monoclinic HfO2 in P21/c, defect pair of Mg replacing Hf and Si replacing Hf (Mg_Hf–Si_Hf), charge -1, spin 1/2, about C1 symmetry, nucleus: Mg with 6 O at 2.06 to 2.30 Å, part of the defect, 3.1 Å from the atom with the most spin by HSE (remark: this charge is never the stable one; the isotropic part lacks core polarization) => ²⁵Mg Fermi contact term a_iso 0.08 MHz, anisotropic ²⁵Mg hyperfine coupling constant b (A∥ = a + 2b) -0.12 MHz
BeTe in F-43m, intrinsic stacking fault on (111) by LDA on r²SCAN geometries => planar fault energy 16.8 mJ/m²
reaction AlH3(N(CH3)3)* → AlH3* + N(CH3)3* on Al-terminated RuAl(100) precovered with 1.9 PF3 per nm², cell cross-section 1.07 nm^2 by r²SCAN+rVV10//rev-vdW-DF2 (remark: the same calculation in rev-vdW-DF2 missed its lab check on clean surfaces' barriers; only an estimate, as no saddle converged; a reactant or product has no intact minimum) => apparent activation barrier, referenced to the gas-phase reactant -1.34 eV, transition-state energy relative to that on the clean surface, both referenced to the gas phase 0.10 eV
H2O* → OH* + H* on Cp-precovered Rh(111) (1.9 Cp/nm²), cell cross-section 1.57 nm^2 by harmonic transition-state theory on r²SCAN+rVV10//rev-vdW-DF2 (remark: the same calculation in rev-vdW-DF2 missed its lab check on clean surfaces' barriers; the slab's lower magnetic state isn't used) => decadic logarithm of the forward rate coefficient in s⁻¹ at 200 °C 5.6, decadic logarithm of the forward rate coefficient in s⁻¹ at 300 °C 6.6, decadic logarithm of the forward rate coefficient in s⁻¹ at 400 °C 7.3, base-10 logarithm of the per-site reverse rate constant in s⁻¹ at 300 °C and unit coverages 5.4, log10 of the probability of reaction per impinging gas molecule at 300 °C, provided the layer does not block it -3.6